orthorhombic antipolar ZrO2 (space group No. 61, Pbca) containing gadolinium on 6.25% of its cation sites and charge-balancing oxygen vacancies on 1.56% of its O sites (clamped to the polar phase's (111) plane at -3% biaxial strain, in its own lowest orientation, one quasi-random Zr30Gd2O63 cell) was studied in DFT-LDA (remark: not checked against measurements), where its shortest lattice parameter of the pseudocubic cell equals 4.972 Å, its intermediate pseudocubic lattice parameter equals 5.025 Å and its long-axis lattice parameter of the pseudocubic cell equals 5.163 Å.
the 3C polytype of SiC (F-43m) in which phosphorus substitutes for 0.926% of the carbon atoms (4.5×10²⁰ dopants per cm³) (periodic array of neutral dopants, at the undoped r2SCAN lattice, no spin-orbit coupling) was studied in LAK on r2SCAN geometries (remark: the same calculation in HSE06 missed its lab check), where its Drude effective mass of the dopant-free host with as many conduction electrons, modelled with rigid bands equals 0.337 m_e and its bare plasma energy for the same number of electrons in the rigid bands of the undoped host equals 1.35 eV.
Within HSE06 on r2SCAN geometries (VASP), interstitial copper at an intrinsic stacking fault on the (111) plane of GaAs (F-43m, no. 216) (charge +1) (remark: not checked against measurements; uncertain by about 0.005 eV from the potential step across the fault) is found to have a minimum segregation energy over sites in the planar fault, for the side of the polar fault on which the defect has the lower energy, negative if bound to the fault of 0.007 eV.
Within LC-ωPBE-D3(BJ)/SMD//B3LYP-D4, the aqueous cleavage of the Si-N bond of Si(OH)3-NH2 (a cluster model of silicon nitride) by water (helped by H3PO4) (3 further explicit waters, etchant at 1 mol/L, associative path) (remark: this method missed its lab check; in ωB97M-V/SMD it lies below a neighboring minimum, so is no barrier from that side) is found to have a Gibbs free energy of the second transition state (H transfer) relative to the separated reactants at 25 °C of -9.1 kJ mol⁻¹.